DFT results

| Formula | Symmetry | Case | Method | Volume [Å³ per atom] |
|---|---|---|---|---|
| Sb4S3Te3 | C2/m | -1% biaxial strain in the (001) plane | LDA | 28 |
| ordered Sc0.5Al0.5N | Cm, #8 | - | PBE | 12 |